DFT results

* rhombohedral CsNaO [#166]: rev-vdW-DF2 E_form -1.23 eV atom⁻¹
* tetragonal Cs4Cu3O4 [#139]: r2SCAN+rVV10 E_form -0.92 eV atom⁻¹